## Mg3Au4Zn2 (C2/m)
r2SCAN results
absorptive part of the interband relative permittivity at 0.5 eV: 80
absorptive part of the interband relative permittivity at 0.75 eV: 57
absorptive part of the interband relative permittivity at 1 eV: 38
absorptive part of the interband relative permittivity at 1.25 eV: 32
absorptive part of the interband relative permittivity at 1.5 eV: 27
absorptive part of the interband relative permittivity at 2 eV: 15